Ca2Mn3Ge2 (No. 51) by DFT (PBE) -> length of lattice vector a 8.972 Å, lattice parameter b 4.175 Å, length of lattice vector c 7.636 Å
BaNiGeO4 (No. 19) by PBE+U -> mean atomic volume 15.5 A^3/atom
Pt4Pd (No. 166), under biaxial strain of -0.8% in the (0001) plane by PET-MAD-S 1.6 (machine-learned potential) -> strain energy E_s 1.427 meV per atom, direction-averaged in-plane stress σ_ip (positive for tension) -1.952 GPa
SrHfO3 (No. 63) by AM05 (remark: doubtful: it includes the strain energy of another functional's geometry) -> energy per atom referenced to the I4/mcm structure -1.98 meV per atom
Sc2AlN3 (No. 139) by SevenNet-0+D3(BJ) (machine-learned potential) -> mean atomic volume 10.3 A^3/atom
Ag2Cu3InSn2 (No. 6), uniaxial strain ε = +2% along [010] by MACE-MPA-0 (machine-learned potential) -> mean atomic volume 18.9 A^3/atom
La2Ag3Pd3Al4 (No. 38), under biaxial strain of -0.8% in the (100) plane by DFT (PBE) -> length of lattice vector a 8.979 Å, lattice parameter b 5.381 Å, length of lattice vector c 9.648 Å, mass per unit volume 7.329 g cm⁻³, average distance from each atom to its closest neighbor 2.740 Å, shortest La nearest-neighbour distance 3.021 Å
SnGeS2Se2, 2D sheet, uniaxially strained by -2% along a shortest lattice vector by MS2 -> computed minimum direct band gap 0.640 eV
SnGe (F-43m) by DFT (PBE) -> bulk elastic modulus 46 GPa
Ta3Ru2 (P4/mmm), at 3 GPa by DFT (PBEsol) -> volume strain ε_V -1.113 %
Si3Ge2Sn (No. 156), uniaxial strain ε = +1% along [0001] by r2SCAN+rVV10 (remark: doubtful: so small a gap may close between the k-points) -> computed bandgap 0.08 eV
YO (No. 216), (110) in-plane biaxial strain of +2%, no out-of-plane cell relaxation by SCAN -> density of states within about 0.2 eV of the Fermi energy 0.786 states/eV per atom, mean magnitude of the group velocity on the Fermi surface 3.839 10⁵ m/s